First-principles data

An Al atom (bonded to 4 O at 1.75 to 1.81 Å; 1.0 Å into the amorphous Al2O3 from the interface) in a stack of Al$_{2}$O$_{3}$ film on the Ga-terminated GaAs(001) substrate was studied in HSE06 (remark: one small model of the interface), where its intrinsic-atomic-orbital (IAO) charge of Al (ground state) equals 1.33 e. Within HSE06, an Al atom (bonded to 5 O at 1.77 to 2.06 Å; 3.4 Å into the amorphous Al2O3 from the interface) in a stack of amorphous InGa$_{3}$Zn$_{2}$O$_{8}$ capped with amorphous Al$_{2}$O$_{3}$ (remark: one small model of the interface) is found to have an intrinsic-atomic-orbital (IAO) charge of Al (ground state) of 1.32 e. Within HSE06, an Al atom (bonded to 4 N at 1.86 to 1.91 Å; 3.8 Å from the defect's centre; 1.6 Å into the Al0.25Ga0.75N from the interface at the Ga face (0001) of GaN) at interstitial H (charge -1; 2.3 Å into the Al0.25Ga0.75N from the interface at the Ga face (0001) of GaN) in a stack of pseudomorphic Al0.25Ga0.75N on GaN(0001) (remark: one small model of the interface; the alloy is an ordered stand-in) is found to have an intrinsic-atomic-orbital (IAO) charge of Al (ground state) of 1.08 e. Within HSE06, an Al atom (bonded to 4 O at 1.75 to 1.79 Å; 7.2 Å into the amorphous Al2O3 from the interface) in a stack of Al2O3 on Si(001) (remark: one small model of the interface) is found to have an intrinsic-atomic-orbital (IAO) charge of Al (ground state) of 1.36 e.